Computed values

tin telluride (SnTe$_2$) (#122)
functional: r²SCAN shifted to the HSE06 gap with spin–orbit coupling
long-wavelength refractive index: 3.24
electronic contribution to the dielectric constant: 10.5
refractive index at 589 nm: 3.52
Δn (long-wavelength limit): 0.022
birefringence at 589 nm: 0.632
optical absorption edge at 1 μm⁻¹ (direct transitions only): 1.35 eV

lithium manganese rhodium oxide (Li$_4$MnRhO$_6$) (#5)
functional: r²SCAN+U shifted to the HSE06 gap
long-wavelength refractive index: 2.35
electronic contribution to the dielectric constant: 5.53
refractive index at 589 nm: 2.62
Δn (long-wavelength limit): 0.246
birefringence at 589 nm: 0.399
optical absorption edge at 1 μm⁻¹ (direct transitions only): 1.72 eV

francium lanthanum niobium oxide (Fr$_3$LaNb$_2$O$_8$) (#164)
functional: r²SCAN shifted to the HSE06 gap
long-wavelength refractive index: 1.83
electronic contribution to the dielectric constant: 3.37
refractive index at 589 nm: 1.87
Δn (long-wavelength limit): 0.024
birefringence at 589 nm: 0.025
constringence: 38

(CH$_3$NH$_3$)$_2$NaRuBr$_6$ (#12)
functional: r²SCAN+rVV10 shifted to the HSE06 gap
long-wavelength refractive index: 1.88
electronic contribution to the dielectric constant: 3.55
refractive index at 589 nm: 2.09
Δn (long-wavelength limit): 0.043
birefringence at 589 nm: 0.296
optical absorption edge at 1 μm⁻¹ (direct transitions only): 2.09 eV

rubidium actinium cobalt oxide (RbAcCoO$_4$) (#11)
functional: r²SCAN+U shifted to the HSE06 gap
long-wavelength refractive index: 1.89
electronic contribution to the dielectric constant: 3.57
refractive index at 589 nm: 1.97
Δn (long-wavelength limit): 0.122
birefringence at 589 nm: 0.151
constringence: 14

O5 Te1 W1 (#9)
functional: r²SCAN shifted to the HSE06 gap
long-wavelength refractive index: 2.23
electronic contribution to the dielectric constant: 4.96
refractive index at 589 nm: 2.32
Δn (long-wavelength limit): 0.246
birefringence at 589 nm: 0.277
constringence: 18

Br1 Lu3 O4 (#63)
functional: r²SCAN shifted to the HSE06 gap
long-wavelength refractive index: 1.96
electronic contribution to the dielectric constant: 3.83
refractive index at 589 nm: 1.99
Δn (long-wavelength limit): 0.014
birefringence at 589 nm: 0.016
constringence: 45

Ag3 Br2 Cl6 Nb1 (#12)
functional: r²SCAN+rVV10 shifted to the HSE06 gap
long-wavelength refractive index: 2.46
electronic contribution to the dielectric constant: 6.05
refractive index at 589 nm: 2.28
Δn (long-wavelength limit): 0.413
birefringence at 589 nm: 0.220
optical absorption edge at 1 μm⁻¹ (direct transitions only): 1.63 eV